First-principles data

crystal	system	theory	gap from the lowest to the next electron configuration found with the atoms 0.3 Å apart [eV]	gap from the lowest to the next electron configuration found with the atoms 0.4 Å apart [eV]	gap from the lowest to the next electron configuration found with the atoms 0.45 Å apart [eV]	gap from the lowest to the next electron configuration found with the atoms 0.5 Å apart [eV]	gap from the lowest to the next electron configuration found with the atoms 0.6 Å apart [eV]	gap from the lowest to the next electron configuration found with the atoms 0.7 Å apart [eV]
manganese–osmium neutral-atom pair in isolation	lowest of the calculated electronic states	scalar-relativistic r2SCAN	0.98	0.82	0.35	0.23	0.27	0.21